- intermetallic LiPdPb in #194: r²SCAN mean Bader charge (Li) 0.87 e, mean Bader charge (Pd) -0.81 e, mean Bader charge (Pb) -0.06 e
- LiFeBr₃ (lithium iron bromide) in #40: r2SCAN+U+rVV10 net magnetic moment 0.0 μB/atom
- YRuSi3 in I4mm: r²SCAN (remark: metallic, and in good metals electrons carry most of the heat) bulk over shear modulus 2.24, longitudinal sound speed 6.20 km/s, transverse sound speed 3.28 km/s, mean sound speed 3.67 km/s, Debye temperature 425 K, minimum lattice thermal conductivity 1.1 W/(m K)
- intermetallic ScHfCo₂ in #225: r²SCAN net magnetic moment 0.3 μB/atom
- C₂₆H₄₀O₂ in #2: r2SCAN+rVV10 gap slope with pressure -59.3 meV/GPa, calculated gap slope with log volume 0.64 eV, calculated least direct gap slope with log volume 0.64 eV, hydrostatic bulk modulus 10.8 GPa
- intermetallic ScMnFe₄ in #216: r²SCAN field gradient Vzz (Sc) 0.00 ×10²¹ V/m², field gradient Vzz (Mn) 0.00 ×10²¹ V/m², field gradient Vzz (Fe) -5.51 ×10²¹ V/m², field gradient's asymmetry (Fe) 0.00
- intermetallic Hf₂PdPt₃ in #99: r²SCAN calculated band gap 0.0 eV
- LaZn₂Ge₂ (lanthanum zinc germanide) in #139: r²SCAN width of hyperbolic range 0.50 eV, mean interband ε2 from 800 to 2500 nm 27